r²SCAN+rVV10 run on wz-CoO(0001) with 5.7 bridging OH nm⁻², as a model of the native oxide on cobalt, Mo(CO)6 adsorbed, simulation cell cross-section 1.40 nm² finished: shortest distance from the molecule's O to the surface's Co = 2.94 Å, net Bader charge of the adsorbed molecule = -0.06 e
r²SCAN+rVV10 run on bare Co(0001), MoO2Cl2 adsorbed on a full inhibitor layer of aniline (bound by aniline → C6H6N* + ½ H2; 2.0 per nm²), 1.47 nm² cell (remark: the inhibitors move aside, over an unknown barrier) finished: shortest distance from the molecule's O to the surface's Co = 1.92 Å, shortest distance from the molecule's Mo to the surface's Co = 2.51 Å, height of the precursor's Mo above the undisturbed layer's top heavy atom = 0.1 Å, net Bader charge of the adsorbed molecule = -1.65 e